We ran optB88-vdW on LuLaO3 (space group P3m1) and found that its computed widest DOS gap near the Fermi level EF is 3.778 eV and its computed ε(lowest unoccupied) − ε(highest occupied) is 3.778 eV. When LuLaO3 (perovskite, Pnma) is measured, the optical gap is 5.6 eV.